DFT results

1. Al2Ga4Ca3 (C2/m, monoclinic): PBEsol+D3(BJ) density of states within about 0.2 eV of the Fermi level 0.392 states/eV per atom
2. Ba3Mg2Zn (P4/mmm), (110) surface, 11.6 Å film: DFT-HSE06 (remark: doubtful) density of states within about 0.2 eV of the Fermi level 0.961 states/eV per atom
3. RuV2, (0001)-cut slab, t_film ≈ 13 Å, surface ∥ parent {111}_cubic, outermost V → Nb: DFT (LDA) density of states within about 0.2 eV of the Fermi level 0.842 states/eV per atom
4. Al2La2Se, (11-20)-cut slab, film thickness ~9 Å, plane indexed on the ordered lattice: DFT-r2SCAN density of states within about 0.2 eV of the Fermi level 0.601 states/eV per atom